Computed values

We ran HSE on Br1 Nb1 O2 (space group Ama2) and found that its calculated band gap Eg is 2.80 eV.

We ran optB86b-vdW on InGaSe3 (space group P-3m1) and found that its calculated band gap Eg is 0.00 eV.

When Ag1 In1 Mg2 Te4 (space group I-42m) is calculated with HSE, the calculated band gap Eg is 2.01 eV.

We ran HSE on Ba1 F5 I1 Sn2 (space group Pmma) and found that its calculated band gap Eg is 3.32 eV.

We ran r²SCAN on Ba1 O3 Po1 (space group P21/m) and found that its calculated band gap Eg is 1.84 eV.

When Hf1 K2 O6 Te1 (space group Fm-3m) is calculated with r²SCAN, the calculated band gap Eg is 3.25 eV.

When Rh1 Ti1 (space group P4/mmm) is calculated with r²SCAN+rVV10, the calculated band gap Eg is 0.00 eV. As measured, Rh1 Ti1 (phase not stated) has a band gap of 0 eV (a metal, no gap).

We ran HSE on O7 P2 Pb1 (space group P21) and found that its calculated band gap Eg is 3.78 eV.

We ran r²SCAN on DyThAsS2 (space group Pnma) (remark: 4f levels left out) and found that its calculated band gap Eg is 0.10 eV.

We ran r²SCAN on Fe1 H6 K1 Na3 (space group R-3m) and found that its calculated band gap Eg is 1.27 eV.

We ran r²SCAN on Ba1 N1 Sc3 (space group Pm-3m) and found that its calculated band gap Eg is 0.00 eV.

We ran HSE on Bi1 Ca2 I1 (space group R-3m) and found that its calculated band gap Eg is 1.58 eV.